DFT results

TiTaO4 (space group P-4m2), lattice parameters set to ScTaO4 values by DFT-LDA => average nearest-neighbor distance 1.973 Å, average Ti-site bond length (4 nearest neighbors) 1.983 Å